Calculated properties

## rhombohedral Ba2N (R-3m), cell and coordinates from the r²SCAN meta-GGA
HSE06 + Boltzmann transport with a constant relaxation time results
remark: the same calculation in r2SCAN missed its lab check on Hall coefficients for a constant mean free path; without dispersion, so weakly bound layers or chains may lie too far apart; so anisotropic that a polycrystal's value can lie far from the mean; numerically unsure, as it hardly conducts in one direction
low-field ordinary Hall constant at 295 K for a field applied along the a direction (positive if hole-like): -19.9 ×10⁻¹⁰ m³/C
weak-field ordinary Hall constant at 295 K for a c-axis field (positive if hole-like): -6.87 ×10⁻¹⁰ m³/C
ordinary R_H at 295 K (low-field limit, directional average, negative if electron-like): -15.6 ×10⁻¹⁰ m³/C

## gaseous Ru(C4H6)(CO)2⁻, doublet, anion of: (butadiene)dicarbonylruthenium
ωB97X-D3(BJ) results
vibrational zero-point energy: 2.821 eV

## surface reaction Al(iPr-amd)Cl2(ads) → AlCl2(ads) + iPr-amd(ads) on CoAl(110) (Al/Co termination), iPr-amd: N,N'-diisopropylacetamidinate
rev-vdW-DF2 results
remark: this method missed its lab check
apparent activation barrier, referenced to the gas-phase reactant: -1.52 eV

## the reaction CHCHCHCHCH* → CHCHCHCCH* + H* on Cu(111)
RPBE//rev-vdW-DF2 results
remark: the barrier may be too low, as DFT didn't follow the whole path
activation energy from the adsorbed reactant: 1.18 eV